Simulation summary

formula  case  functional  remark  result
bare α-Al₂O₃(0001) slab  ordered monolayer of the phosphonic acid C10H6F17O3P (R-PO(OH)2 → RPO3H* + H*, R = 1H,1H,2H,2H-perfluorodecyl, H* on a surface anion)  rev-vdW-DF2  not checked against measurements; a small difference, which magnifies errors; at one density or more, protons moved, so the layer isn't quite the equation's product; at one density or more, includes a rearrangement of the surface  reaction energy ΔEr per molecule inserted into the monolayer (from 2.04 to 2.56 molecules/nm², negative if downhill) -5.3 eV; reaction energy ΔEr per molecule inserted into the monolayer (from 2.56 to 3.41 molecules/nm², negative if downhill) -1.9 eV
a-Si₃N₄ with 4.3 NH₂/nm² and 4.3 NH/nm²  inhibitor layer of imidazole (bound by imidazole → C3H3N2* + H*, opening a bond of the surface), 1.16 nm² supercell  ωB97M-V//r2SCAN+rVV10  r2SCAN+rVV10 missed its lab check on layers' densities and losses; one more molecule would fit; one patch of a glass that a learned potential made; sensitive to the site; the slab has a lower form; this layer may not form  mean reaction energy of the molecules added between 0.9 and 1.7 per nm² -1.28 eV; mean reaction energy of the molecules added between 1.7 and 2.6 per nm² -0.26 eV
bare Mo(110)  inhibitor layer of butanoic acid (bound by nPrCOOH → C4H7O* + O* + ½ H2), 1.54 nm² cell  rev-vdW-DF2//r2SCAN+rVV10  r2SCAN+rVV10 missed its lab check on layers' densities and losses; the first product reacted further  mean reaction energy of the molecules added between 3.9 and 4.6 per nm² -1.78 eV
adsorbate-free monoclinic HfO₂(001) surface  ordered monolayer of the phosphonic acid C11H25O3P (R-PO(OH)2 → RPO3H* + H*, R = undecyl, H* on a surface anion)  BEEF-vdW on rev-vdW-DF2 geometries  not checked against measurements; a small difference, which magnifies errors; at one density or more, includes a rearrangement of the surface; at one density or more, protons moved, so the layer isn't quite the equation's product  reaction energy ΔEr per molecule inserted into the monolayer (from 2.53 to 3.79 molecules/nm², negative if downhill) -2.7 eV
adsorbate-free Cu₂O(111)  ordered monolayer of the amine C6H7N (R-NH2 → RNH2*, R = phenyl)  optB88-vdW on rev-vdW-DF2 geometries  not checked against measurements; a non-stoichiometric surface may be more stable; a small difference, which magnifies errors; at one density or more, not every molecule is bonded to the surface; at one density or more, includes a rearrangement of the surface  reaction energy ΔEr per molecule inserted into the monolayer (from 3.23 to 4.84 molecules/nm², negative if downhill) -0.7 eV
bare W(110)  ordered monolayer of the phosphonic acid C4H11O3P (R-PO(OH)2 → RPO3H* + ½ H2, R = butyl)  rev-vdW-DF2  not checked against measurements; a small difference, which magnifies errors  reaction energy ΔEr per molecule inserted into the monolayer (from 3.54 to 4.04 molecules/nm², negative if downhill) -3.2 eV; reaction energy ΔEr per molecule inserted into the monolayer (from 4.04 to 4.72 molecules/nm², negative if downhill) -3.8 eV
amorphous SiO₂ surface with an OH density of 4.1 nm⁻²  inhibitor layer of hexanethiol (bound by HexSH + OH* → C6H13S* + H2O), 1.45 nm² supercell  rev-vdW-DF2//r2SCAN+rVV10  r2SCAN+rVV10 missed its lab check on layers' densities and losses; one patch of a glass that a learned potential made; the slab has a lower form; this layer may not form  mean reaction energy of the molecules added between 0 and 0.7 per nm² -0.03 eV; mean reaction energy of the molecules added between 0.7 and 1.4 per nm² 0.23 eV; mean reaction energy of the molecules added between 1.4 and 2.1 per nm² 0.14 eV; mean reaction energy of the molecules added between 2.1 and 2.8 per nm² 0.29 eV
bare (111)-oriented copper surface  ordered monolayer of the alkyne C6H10 (R-C≡CH → RCC* + ½ H2, R = butyl)  BEEF-vdW on rev-vdW-DF2 geometries  not checked against measurements; a small difference, which magnifies errors  reaction energy ΔEr per molecule inserted into the monolayer (from 3.64 to 4.55 molecules/nm², negative if downhill) -0.5 eV; reaction energy ΔEr per molecule inserted into the monolayer (from 4.55 to 5.21 molecules/nm², negative if downhill) -0.1 eV
Ru (0001), bare  inhibitor layer of butanethiol (bound by BuSH → C4H9S* + ½ H2), 1.57 nm² supercell  rev-vdW-DF2//r2SCAN+rVV10  r2SCAN+rVV10 missed its lab check on layers' densities and losses  mean reaction energy of the molecules added between 4.4 and 5.1 per nm² -1.63 eV; mean reaction energy of the molecules added between 5.1 and 5.7 per nm² -1.68 eV; mean reaction energy of the molecules added between 5.7 and 6.3 per nm² 0.07 eV
bare (111)-oriented gold surface  ordered monolayer of the thiol C12H26S (R-SH → RS* + ½ H2, R = dodecyl)  BEEF-vdW on rev-vdW-DF2 geometries  not checked against measurements; without the metal adatoms that real thiolates bind; without the herringbone reconstruction; a small difference, which magnifies errors  reaction energy ΔEr per molecule inserted into the monolayer (from 3.92 to 4.58 molecules/nm², negative if downhill) -1.0 eV; reaction energy ΔEr per molecule inserted into the monolayer (from 4.58 to 5.49 molecules/nm², negative if downhill) 1.1 eV
bare (111)-oriented platinum surface  ordered monolayer of the thiol C11H24S (R-SH → RS* + ½ H2, R = undecyl)  BEEF-vdW on rev-vdW-DF2 geometries  not checked against measurements; a small difference, which magnifies errors  reaction energy ΔEr per molecule inserted into the monolayer (from 3.75 to 4.28 molecules/nm², negative if downhill) -1.4 eV; reaction energy ΔEr per molecule inserted into the monolayer (from 4.28 to 5.00 molecules/nm², negative if downhill) 0.0 eV
TiN(100) (clean surface)  inhibitor layer of CF3COOH (bound by CF3COOH → C2O2F3* + ½ H2), 1.78 nm² supercell  RPBE//r2SCAN+rVV10  r2SCAN+rVV10 missed its lab check on layers' densities and losses  mean reaction energy of the molecules added between 3.9 and 4.5 per nm² -1.14 eV; mean reaction energy of the molecules added between 4.5 and 5 per nm² -0.81 eV; mean reaction energy of the molecules added between 5 and 5.6 per nm² 0.20 eV; mean reaction energy of the molecules added between 5.6 and 6.2 per nm² 4.54 eV
bare Co(0001)  ordered monolayer of the thiol C4H10S (R-SH → RS* + ½ H2, R = butyl)  rev-vdW-DF2  not checked against measurements; a small difference, which magnifies errors  reaction energy ΔEr per molecule inserted into the monolayer (from 3.81 to 4.76 molecules/nm², negative if downhill) -1.9 eV; reaction energy ΔEr per molecule inserted into the monolayer (from 4.76 to 5.44 molecules/nm², negative if downhill) -2.0 eV
adsorbate-free monoclinic ZrO₂(-111) surface  ordered monolayer of the carboxylic acid C3H6O2 (R-COOH → RCOO* + H*, R = ethyl, H* on a surface anion)  r2SCAN+rVV10 on rev-vdW-DF2 geometries  not checked against measurements; a small difference, which magnifies errors  reaction energy ΔEr per molecule inserted into the monolayer (from 2.25 to 4.51 molecules/nm², negative if downhill) -1.7 eV